Computed values

Task: estimate the r²SCAN+U result for FeRhTeO6 (P42nm).
Answer: electron density of states mass 0.89 m_e, effective density of conduction states at 300 K 2.1e+19 per cm³, distance to the next conduction band of its spin 0.23 eV, hole mass 9.3 m_e, hole density of states mass 8.2 m_e and effective density of valence states at 300 K 5.9e+20 per cm³

Task: estimate the r2SCAN meta-GGA result for tetragonal Sr5ZrTi4O15 (P4/mmm, No. 123).
Answer: electron density of states mass 1.3 m_e, effective density of conduction states at 300 K 3.5e+19 per cm³, distance to the next conduction band 0.02 eV, hole mass 2.5 m_e, hole density of states mass 5.9 m_e and effective density of valence states at 300 K 3.6e+20 per cm³

Task: estimate the r²SCAN+U result for AgZnCrF6 (P-31c).
Answer: electron density of states mass 0.40 m_e, effective density of conduction states at 300 K 6.4e+18 per cm³, distance to the next conduction band of its spin 0.29 eV, distance to the conduction bottom of the other spin 0.09 eV, hole mass 7.7 m_e and hole density of states mass 7.8 m_e

Q: What does r2SCAN meta-GGA give for cubic Rb2LiScF6 (Fm-3m, No. 225)?
A: The electron density of states mass is 24 m_e, the effective density of conduction states at 300 K is 3e+21 per cm³, the distance to the next conduction band is 0.00 eV, the hole mass is 4.8 m_e, the hole density of states mass is 17 m_e and the effective density of valence states at 300 K is 1.7e+21 per cm³.

Q: What does r²SCAN+rVV10 give for Ba3InSb3 (Cmce)?
A: The electron density of states mass is 0.47 m_e, the effective density of conduction states at 300 K is 8.2e+18 per cm³, the distance to the next conduction band is 0.28 eV, the hole mass is 0.52 m_e, the hole density of states mass is 0.63 m_e and the effective density of valence states at 300 K is 1.3e+19 per cm³.

Q: What does r²SCAN+U give for Mn2OF3 (Pnma)?
A: The electron density of states mass is 16 m_e, the effective density of conduction states at 300 K is 1.6e+21 per cm³, the distance to the next conduction band of its spin is 0.00 eV, the hole mass is 7.4 m_e, the hole density of states mass is 7.9 m_e and the effective density of valence states at 300 K is 5.6e+20 per cm³.

Q: What does r²SCAN+rVV10 give for rhombohedral Li2SnGeBr6 (R3, No. 146)?
A: The electron density of states mass is 4.6 m_e, the effective density of conduction states at 300 K is 2.5e+20 per cm³, the distance to the next conduction band is 0.00 eV, the hole mass is 1.3 m_e, the hole density of states mass is 1.3 m_e and the effective density of valence states at 300 K is 3.5e+19 per cm³.

Q: What does r2SCAN meta-GGA give for monoclinic RbSe2IO8 (C2/m, No. 12)?
A: The electron density of states mass is 2.6 m_e, the effective density of conduction states at 300 K is 1.1e+20 per cm³, the distance to the next conduction band is 1.20 eV, the hole mass is 6.3 m_e, the hole density of states mass is 13 m_e and the effective density of valence states at 300 K is 1.1e+21 per cm³.

Task: estimate the r2SCAN meta-GGA result for trigonal LiAgZrF6 (P-31c, No. 163).
Answer: electron density of states mass 0.76 m_e, effective density of conduction states at 300 K 1.7e+19 per cm³, distance to the next conduction band 0.70 eV, hole mass 13 m_e, hole density of states mass 18 m_e and effective density of valence states at 300 K 2e+21 per cm³

Task: estimate the r²SCAN+rVV10 result for rhombohedral Rb3Sc3HfS8 (R-3m, No. 166).
Answer: electron density of states mass 0.70 m_e, effective density of conduction states at 300 K 1.5e+19 per cm³, distance to the next conduction band 0.18 eV, hole mass 0.72 m_e, hole density of states mass 1.9 m_e and effective density of valence states at 300 K 6.7e+19 per cm³

Q: What does r2SCAN meta-GGA give for Al2O3 (Pm)?
A: The electron density of states mass is 0.45 m_e, the effective density of conduction states at 300 K is 7.5e+18 per cm³, the distance to the next conduction band is 2.43 eV, the hole mass is 8.6 m_e, the hole density of states mass is 8.8 m_e and the effective density of valence states at 300 K is 6.6e+20 per cm³.

Task: estimate the r²SCAN+U result for Li4AgCrCl8 (Cmmm).
Answer: electron density of states mass 4.4 m_e, effective density of conduction states at 300 K 2.3e+20 per cm³, distance to the next conduction band of its spin 0.03 eV, distance to the conduction bottom of the other spin 1.28 eV, hole mass 2.3 m_e and hole density of states mass 6.6 m_e

Task: estimate the r2SCAN meta-GGA result for trigonal NaAgTcF6 (P-31c, No. 163).
Answer: electron density of states mass 15 m_e, effective density of conduction states at 300 K 1.4e+21 per cm³, distance to the next conduction band of its spin 0.00 eV, hole mass 16 m_e, hole density of states mass 15 m_e and effective density of valence states at 300 K 1.5e+21 per cm³

Task: estimate the r²SCAN+U result for tetragonal UV2O6 (P4_2/mnm, No. 136).
Answer: electron density of states mass 16 m_e, effective density of conduction states at 300 K 1.6e+21 per cm³, distance to the next conduction band of its spin 0.00 eV, distance to the conduction bottom of the other spin 0.27 eV, hole mass 3.5 m_e and hole density of states mass 5.7 m_e

Q: What does r²SCAN+rVV10 give for trigonal RbCaYBr6 (P-31c, No. 163)?
A: The electron density of states mass is 14 m_e, the effective density of conduction states at 300 K is 1.3e+21 per cm³, the distance to the next conduction band is 0.00 eV, the hole mass is 4.5 m_e, the hole density of states mass is 10 m_e and the effective density of valence states at 300 K is 7.9e+20 per cm³.

Task: estimate the r2SCAN meta-GGA result for LiCe(CN2)2 (P21/m).
Answer: electron density of states mass 24 m_e, effective density of conduction states at 300 K 3e+21 per cm³, distance to the next conduction band of its spin 0.00 eV, hole density of states mass 24 m_e, effective density of valence states at 300 K 2.9e+21 per cm³ and distance to the next valence band of its spin 0.02 eV

Task: estimate the r²SCAN+U+rVV10 result for trigonal RbZnCrCl6 (P312, No. 149).
Answer: electron density of states mass 10 m_e, effective density of conduction states at 300 K 7.9e+20 per cm³, distance to the next conduction band of its spin 0.00 eV, distance to the conduction bottom of the other spin 1.10 eV, hole mass 12 m_e and hole density of states mass 7.8 m_e

Q: What does r2SCAN meta-GGA give for K2IrO4 (C2/m)?
A: The electron density of states mass is 6.5 m_e, the effective density of conduction states at 300 K is 4.2e+20 per cm³, the distance to the next conduction band of its spin is 0.24 eV, the hole mass is 9.9 m_e, the hole density of states mass is 8.5 m_e and the effective density of valence states at 300 K is 6.3e+20 per cm³.

Task: estimate the r²SCAN+rVV10 result for Sr2CaMgSe4 (P2/m).
Answer: electron density of states mass 0.61 m_e, effective density of conduction states at 300 K 1.2e+19 per cm³, distance to the next conduction band 0.08 eV, hole mass 0.74 m_e, hole density of states mass 0.76 m_e and effective density of valence states at 300 K 1.7e+19 per cm³

Q: What does r2SCAN meta-GGA give for monoclinic Rb3PmF6 (P2_1/c, No. 14)?
A: The electron density of states mass is 0.54 m_e, the effective density of conduction states at 300 K is 9.9e+18 per cm³, the distance to the next conduction band is 1.51 eV, the hole mass is 19 m_e, the hole density of states mass is 37 m_e and the effective density of valence states at 300 K is 5.6e+21 per cm³.

Q: What does r²SCAN+rVV10 give for triclinic C15H14N4O (P-1, No. 2)?
A: The electron density of states mass is 11 m_e, the effective density of conduction states at 300 K is 9e+20 per cm³, the distance to the next conduction band is 0.05 eV, the hole mass is 28 m_e, the hole density of states mass is 15 m_e and the effective density of valence states at 300 K is 1.5e+21 per cm³.

Task: estimate the r2SCAN meta-GGA result for Bi4Ti3O12 (I4/mmm).
Answer: electron density of states mass 2.3 m_e, effective density of conduction states at 300 K 9e+19 per cm³, distance to the next conduction band 0.00 eV, hole mass 1.5 m_e, hole density of states mass 1.9 m_e and effective density of valence states at 300 K 6.7e+19 per cm³

Task: estimate the r²SCAN+rVV10 result for SrBi2S4 (Pnma).
Answer: electron density of states mass 1.4 m_e, effective density of conduction states at 300 K 4.2e+19 per cm³, distance to the next conduction band 0.00 eV, hole mass 1.4 m_e, hole density of states mass 2.9 m_e and effective density of valence states at 300 K 1.3e+20 per cm³

Q: What does r2SCAN meta-GGA give for orthorhombic BaInF5 (P2_12_12_1, No. 19)?
A: The electron density of states mass is 0.59 m_e, the effective density of conduction states at 300 K is 1.1e+19 per cm³, the distance to the next conduction band is 0.21 eV, the hole mass is 15 m_e, the hole density of states mass is 18 m_e and the effective density of valence states at 300 K is 2e+21 per cm³.